{"compound": "Pd0.25Ni0.75Si", "space_group": "Pnma", "system": "random substitutional alloy", "method": "r2SCAN", "formation energy [eV per atom]": -0.46}